DFT results

With RPBE, we obtain for scandium diffusion in the Rh lattice (remark: the same calculation in r2SCAN missed its lab check) a migration barrier of the pair of substitutional Sc and a vacancy on Rh sites of 1.66 eV.